Calculated properties

compound & space group & case & method & remark & result & expt. \\
\hline
KScTi$_2$O$_6$ & #121 & - & DFT (PBEsol) & - & V/N 11 A^3/atom & - \\
manganese monoselenide & #194 & ε$_{biax}$ = +1% in the (10$\bar{1}$0) plane & rSCAN & - & total magnetic moment per atom 0.0 μB/atom & - \\
hexagonal-diamond germanium & - & -2.25% [11$\bar{2}$0] uniaxial strain, lateral dimensions fixed & Tersoff (force field) & - & lowest Γ-point phonon frequency excluding acoustic modes (imaginary reported as negative) 112.0 cm^-1 & - \\
ScInSi$_2$O$_7$ & #5 & - & DFT (PBEsol) & - & hole effective mass (harmonic mean over directions) 2.232 mₑ & - \\
γ-TiFeH$_2$ & #65 & initially P2/m & DFT (PBE) & not the ground state & mass density 5.878 g cm⁻³; average nearest-neighbor distance 1.841 Å; a-axis length 6.127 Å; unit-cell parameter c 2.783 Å; shortest distance between iron and a neighbouring atom 1.773 Å & TiFeH2 (phase not stated): density = 5.47 g/cm³ \\
HfTiSi$_2$O$_8$ & #6 & ε$_{biax}$ = -1% in the (001) plane & DFT (PBE) & - & a-axis length 4.405 Å; b-axis lattice constant 2.888 Å; unit-cell parameter c 9.174 Å; mass density 5.841 g cm⁻³; average nearest-neighbor distance 1.854 Å; minimum distance from Ti to its nearest neighbors 1.910 Å & - \\
InGa$_2$N$_3$ & #186 & ε$_{biax}$ = -1.5% in the (0001) plane & DFT (PBE) & - & hole effective mass (harmonic mean over directions) 0.244 mₑ; elastic strain energy 6.003 meV per atom; average in-plane stress (σ$_{xx}$ + σ$_{yy}$)/2 (tensile > 0) -4.917 GPa & - \\
ZnSnO3 & R32 & +1.2% biaxial strain in the (0001) plane & DFT (PBE) & - & V/N 12 A^3/atom & - \\
Zr4CoIr3Sb4 & P-43m & on the lattice of Ti4CoIr3Sb4 & DFT (PBEsol) & - & average nearest-neighbor distance 2.577 Å; avg. NN distance at the Zr site (10 neighbors) 2.858 Å & - \\
GaBN$_2$ & #189 & under an applied pressure of 1 GPa & vdW-DF & - & electron effective mass 0.37 mₑ & - \\
rhombohedral elemental antimony & - & +2% biaxial (0001) strain at constant perpendicular cell length & DFT (PBEsol) & - & average nearest-neighbor distance 2.959 Å; minimum distance from Sb to its nearest neighbors 2.959 Å; distance from antimony to the furthest atom in its first coordination sphere 3.350 Å & - \\
MgZnAl$_4$Se$_8$ & #216 & - & DFT (PBEsol) & - & V/N 22 A^3/atom & - \\